Benchmark for CuSe2 (Pa-3)

Superconducting temperature
- calculated, isotropic Eliashberg theory in PBEsol: 2.9 K
- calculated, r²SCAN, by McMillan's formula: 2.3 K
- calculated, isotropic Eliashberg theory in r²SCAN: 2 K
- calculated, r²SCAN: 2 K
- calculated, anisotropic Eliashberg theory in PBEsol: 3.1 K
- calculated, r²SCAN, by Allen and Dynes formula: 2.3 K
- calculated, anisotropic Eliashberg theory in r²SCAN: 2.1 K
- expt.: 2.4 K (pyrite, synthesized under high pressure)